formula, symmetry, system, functional, remark, result
antifluorite potassium hexachlororhenate, -, +3% [001] uniaxial strain, PBEsol0, not the ground state, calculated band gap 3.4 eV
Sr2Sc2O5, P4/mmm, -, v2-sregTM, -, electron band mass 0.76 m0
MgLi2Ge, "F-43m, #216", with the lattice vectors of Li2MgSi, DFT-HSE06, -, calculated band gap 0.4 eV
PdHf2Cr, "Fm-3m, #225", -, TASK, -, calculated band gap 0.0 eV